{"compound": "short-circuited capacitor of tetragonal P4mm PbTiO3 (001) between a SrO-terminated SrRuO3(001) bottom electrode and a Pd(001) top electrode", "system": "17 cation planes thick, ending in TiO2, cubic perovskite SrRuO3 and fcc Pd strained to fit the film, abrupt single-domain model, polarized toward the top interface", "method": "PBEsol on r2SCAN+rVV10 geometries", "remark": "the same calculation in HSE06 missed its lab check; sensitive to spin; a band edge is near the Fermi level in r2SCAN+rVV10, so carriers may spill into the film", "electron barrier Φe at the interface with negative bound polarization charge [eV]": 1.11, "electron Schottky barrier height with polarization pointing toward the interface [eV]": -0.06, "hole barrier Φh at the interface with negative bound polarization charge [eV]": 0.46, "p-type SBH (polarization into the interface) [eV]": 1.63}
{"compound": "short-circuited capacitor of tetragonal P4mm BaTiO3 (001) between a SrO-terminated SrRuO3(001) bottom electrode and a Pt(001) top electrode", "system": "17 cation planes ending in TiO2, cubic perovskite SrRuO3 and fcc Pt electrodes coherently matched to the film, abrupt single-domain model, P pointing from the top interface toward the bottom", "method": "TASK on r2SCAN+rVV10 geometries", "remark": "the same calculation in HSE06 missed its lab check; sensitive to spin; a band edge is near the Fermi level in r2SCAN+rVV10, so carriers may spill into the film", "electron barrier Φe at the interface with negative bound polarization charge [eV]": 0.53, "electron Schottky barrier height with polarization pointing toward the interface [eV]": 0.29, "hole barrier Φh at the interface with negative bound polarization charge [eV]": 2.09, "p-type SBH (polarization into the interface) [eV]": 2.33}